Calculated properties

| Formula | Theory | Remark | hop barrier on the terrace at the top of the step [eV] | E<sub>a</sub> for hopping along the step foot [eV] | E<sub>hop</sub> for descent over the step (from the upper edge) [eV] | ΔE<sub>ES</sub> for the hopping mechanism, E<sub>TS</sub>(descent) − E<sub>TS</sub>(terrace) [eV] | Interlayer diffusion barrier by the exchange (push-out) mechanism, from the upper step edge [eV] | Schwoebel barrier for exchange at the step edge (descent saddle less terrace saddle) [eV] |
|---|---|---|---|---|---|---|---|---|
| single Cu adatom at a B-type step on Cu(111) with Sb in every other edge site | RPBE | the same calculation in r2SCAN+rVV10 missed its lab check on barriers; the adatom is metastable, as it's lower once it enters or rearranges the surface; it may sink or react before it hops; the added element's arrangement is assumed | 0.084 | 0.261 | 1.096 | 1.012 | 0.285 | 0.201 |